Simulation summary

Crystal	Space group	Case	experiment	Functional	Theoretical smallest direct gap [eV]
CsLaTe2	R-3m	-	-	r²SCAN+D3(BJ)	2.418
InSe2 (indium selenide)	C2/m	-	-	HSE03	1.153
BiGaO3 (bismuth gallium oxide)	P2_1/c	(001) slab, film thickness 3.8 Å	-	HISS+SOC	5.003
scheelite-type LuPO4	-	(001) slab, film thickness 13.7 Å	bulk LuPO4 (I41/amd): band gap 8.27 eV (approximate)	r²SCAN+rVV10	5.724
BaN3Cl	P21/m	(010) surface, 4.4 Å film	-	HISS	6.185
CdSnZnO3	P21/m	-	-	r2SCAN meta-GGA	1.821
Li2PtH6 (lithium platinum hydride)	Fm-3m	(111) slab, film thickness 7.6 Å	-	r2SCAN meta-GGA	4.269
Rb2NbO3F	I4mm	(100) slab, film thickness 8.0 Å	-	GGA-PBEsol	3.649